DFT results

Formula & Symmetry & Case & Method & Density of states within about 0.4 eV of the Fermi level [states/eV per atom] \\
\hline
HfZrC2 & P4/mmm & - & r²SCAN+rVV10 & 0.129 \\
ordered Cu$_{3}$Sn$_{0.5}$Ge$_{0.5}$ & Pmm2, no. 25 & neutral tin vacancy (V$_\text{Sn}$), 32-atom supercell & DFT (r2SCAN) & 0.274 \\